{"compound": "Li3NdSb2", "space_group": "P-3m1", "system": "conduction-band electrons", "method": "HSE06", "S at carrier concentration 1e+18 cm⁻³ and T = 900 K [μV K⁻¹]": -14, "S at carrier concentration 1e+19 cm⁻³ and T = 900 K [μV K⁻¹]": -42, "S at carrier concentration 1e+20 cm⁻³ and T = 900 K [μV K⁻¹]": -172, "S at carrier concentration 1e+21 cm⁻³ and T = 900 K [μV K⁻¹]": -99}
{"compound": "Ba3Si4", "space_group": "P42/mnm", "system": "mobile holes (h⁺)", "method": "HSE06 + SOC", "S at carrier concentration 1e+18 cm⁻³ and T = 900 K [μV K⁻¹]": -177, "S at carrier concentration 1e+19 cm⁻³ and T = 900 K [μV K⁻¹]": -147, "S at carrier concentration 1e+20 cm⁻³ and T = 900 K [μV K⁻¹]": 152, "S at carrier concentration 1e+21 cm⁻³ and T = 900 K [μV K⁻¹]": 141}
{"compound": "La4Ga2O9", "space_group": "P21/c", "system": "conduction-band electrons", "method": "HSE06", "S at carrier concentration 1e+18 cm⁻³ and T = 900 K [μV K⁻¹]": -554, "S at carrier concentration 1e+19 cm⁻³ and T = 900 K [μV K⁻¹]": -357, "S at carrier concentration 1e+20 cm⁻³ and T = 900 K [μV K⁻¹]": -171}
{"compound": "La3YO6", "space_group": "R-3", "system": "conduction-band electrons", "method": "r2SCAN + SOC", "S at carrier concentration 1e+18 cm⁻³ and T = 900 K [μV K⁻¹]": -575, "S at carrier concentration 1e+19 cm⁻³ and T = 900 K [μV K⁻¹]": -378, "S at carrier concentration 1e+20 cm⁻³ and T = 900 K [μV K⁻¹]": -190, "S at carrier concentration 1e+21 cm⁻³ and T = 900 K [μV K⁻¹]": -52}
{"compound": "ZrPdSi", "space_group": "Pnma", "system": "mobile holes (h⁺)", "method": "HSE06 + SOC", "S at carrier concentration 1e+18 cm⁻³ and T = 900 K [μV K⁻¹]": -12, "S at carrier concentration 1e+19 cm⁻³ and T = 900 K [μV K⁻¹]": -10, "S at carrier concentration 1e+20 cm⁻³ and T = 900 K [μV K⁻¹]": 1, "S at carrier concentration 1e+21 cm⁻³ and T = 900 K [μV K⁻¹]": 65}
{"compound": "mercury telluride", "space_group": "P3221", "system": "conduction-band electrons", "method": "HSE06 + SOC", "S at carrier concentration 1e+18 cm⁻³ and T = 900 K [μV K⁻¹]": -556, "S at carrier concentration 1e+19 cm⁻³ and T = 900 K [μV K⁻¹]": -407, "S at carrier concentration 1e+20 cm⁻³ and T = 900 K [μV K⁻¹]": -228, "S at carrier concentration 1e+21 cm⁻³ and T = 900 K [μV K⁻¹]": -94}
{"compound": "zinc rhodium oxide spinel", "system": "mobile holes (h⁺)", "method": "r2SCAN + SOC", "remark": "The undoped crystal's own electrons and holes change the coefficient by 10 μV/K or more up to 10¹⁸ per cm³ at 900 K, and the second set's often at heavier doping and lower temperature too. Those values hang on the gap, and on giving electrons and holes the same relaxation time. r2SCAN usually makes a gap too narrow. HSE06 gives these bands a gap of 2.92 eV", "S at carrier concentration 1e+18 cm⁻³ and T = 900 K [μV K⁻¹]": 331, "S at carrier concentration 1e+19 cm⁻³ and T = 900 K [μV K⁻¹]": 695, "S at carrier concentration 1e+20 cm⁻³ and T = 900 K [μV K⁻¹]": 505, "S at carrier concentration 1e+21 cm⁻³ and T = 900 K [μV K⁻¹]": 307}
{"compound": "Ba3V2S8", "space_group": "R-3m", "system": "mobile holes (h⁺)", "method": "r2SCAN + SOC", "S at carrier concentration 1e+18 cm⁻³ and T = 900 K [μV K⁻¹]": 728, "S at carrier concentration 1e+19 cm⁻³ and T = 900 K [μV K⁻¹]": 533, "S at carrier concentration 1e+20 cm⁻³ and T = 900 K [μV K⁻¹]": 338, "S at carrier concentration 1e+21 cm⁻³ and T = 900 K [μV K⁻¹]": 162}
{"compound": "strontium zinc tungstate", "space_group": "P21/c", "system": "mobile holes (h⁺)", "method": "r2SCAN + SOC", "S at carrier concentration 1e+18 cm⁻³ and T = 900 K [μV K⁻¹]": 819, "S at carrier concentration 1e+19 cm⁻³ and T = 900 K [μV K⁻¹]": 621, "S at carrier concentration 1e+20 cm⁻³ and T = 900 K [μV K⁻¹]": 423, "S at carrier concentration 1e+21 cm⁻³ and T = 900 K [μV K⁻¹]": 227}
{"compound": "Ag2Hf(BO3)2", "space_group": "C2/m", "system": "mobile holes (h⁺)", "method": "HSE06 + SOC", "S at carrier concentration 1e+18 cm⁻³ and T = 900 K [μV K⁻¹]": 811, "S at carrier concentration 1e+19 cm⁻³ and T = 900 K [μV K⁻¹]": 613, "S at carrier concentration 1e+20 cm⁻³ and T = 900 K [μV K⁻¹]": 415, "S at carrier concentration 1e+21 cm⁻³ and T = 900 K [μV K⁻¹]": 224}
{"compound": "molybdenum ditelluride", "space_group": "P-6m2", "system": "mobile holes (h⁺)", "method": "r2SCAN + SOC", "remark": "The undoped crystal's own electrons and holes change the coefficient by 10 μV/K or more up to 10¹⁹ per cm³ at 900 K, and the second set's often at heavier doping and lower temperature too. Those values hang on the gap, and on giving electrons and holes the same relaxation time. r2SCAN usually makes a gap too narrow. HSE06 gives these bands a gap of 1.17 eV", "S at carrier concentration 1e+19 cm⁻³ and T = 900 K [μV K⁻¹]": 502, "S at carrier concentration 1e+20 cm⁻³ and T = 900 K [μV K⁻¹]": 355, "S at carrier concentration 1e+21 cm⁻³ and T = 900 K [μV K⁻¹]": 177}
{"compound": "NaNbO2F2", "space_group": "P21/c", "system": "holes", "method": "HSE06 + SOC", "remark": "The holes are so heavy that they may hop rather than move in bands, which the calculation assumes", "S at carrier concentration 1e+18 cm⁻³ and T = 900 K [μV K⁻¹]": 847, "S at carrier concentration 1e+19 cm⁻³ and T = 900 K [μV K⁻¹]": 648, "S at carrier concentration 1e+20 cm⁻³ and T = 900 K [μV K⁻¹]": 450, "S at carrier concentration 1e+21 cm⁻³ and T = 900 K [μV K⁻¹]": 251}
{"compound": "Y3Ag3SnS8", "space_group": "R-3m", "system": "mobile holes (h⁺)", "method": "HSE06 + SOC", "S at carrier concentration 1e+18 cm⁻³ and T = 900 K [μV K⁻¹]": 642, "S at carrier concentration 1e+19 cm⁻³ and T = 900 K [μV K⁻¹]": 508, "S at carrier concentration 1e+20 cm⁻³ and T = 900 K [μV K⁻¹]": 311, "S at carrier concentration 1e+21 cm⁻³ and T = 900 K [μV K⁻¹]": 126}
{"compound": "HfPtGe", "space_group": "Pnma", "system": "conduction-band electrons", "method": "r2SCAN + SOC", "remark": "The undoped crystal's own electrons and holes change the coefficient by 10 μV/K or more up to 10²⁰ per cm³ at 300 K, up to 10²⁰ at 600 K and up to 10²¹ at 900 K, and the second set's often at heavier doping and lower temperature too. Those values hang on the overlap, and on giving electrons and holes the same relaxation time. HSE06 gives these bands no gap", "S at carrier concentration 1e+18 cm⁻³ and T = 900 K [μV K⁻¹]": -23, "S at carrier concentration 1e+19 cm⁻³ and T = 900 K [μV K⁻¹]": -25, "S at carrier concentration 1e+20 cm⁻³ and T = 900 K [μV K⁻¹]": -38, "S at carrier concentration 1e+21 cm⁻³ and T = 900 K [μV K⁻¹]": -77}
{"compound": "Hf3O3N2", "space_group": "Cmc21", "system": "conduction-band electrons", "method": "HSE06 + SOC", "S at carrier concentration 1e+18 cm⁻³ and T = 900 K [μV K⁻¹]": -778, "S at carrier concentration 1e+19 cm⁻³ and T = 900 K [μV K⁻¹]": -580, "S at carrier concentration 1e+20 cm⁻³ and T = 900 K [μV K⁻¹]": -382, "S at carrier concentration 1e+21 cm⁻³ and T = 900 K [μV K⁻¹]": -190}
{"compound": "RhGa3", "space_group": "P42/mnm", "system": "mobile holes (h⁺)", "method": "r2SCAN + SOC", "remark": "The undoped crystal's own electrons and holes change the coefficient by 10 μV/K or more up to 10²¹ per cm³ at 300 K, up to 10²¹ at 600 K and up to 10²¹ at 900 K, and the second set's often at heavier doping and lower temperature too. Those values, of which some even have their sign reversed, hang on the overlap, and on giving electrons and holes the same relaxation time. HSE06 gives these bands no gap", "S at carrier concentration 1e+18 cm⁻³ and T = 900 K [μV K⁻¹]": -11, "S at carrier concentration 1e+19 cm⁻³ and T = 900 K [μV K⁻¹]": -11, "S at carrier concentration 1e+20 cm⁻³ and T = 900 K [μV K⁻¹]": -8, "S at carrier concentration 1e+21 cm⁻³ and T = 900 K [μV K⁻¹]": 6}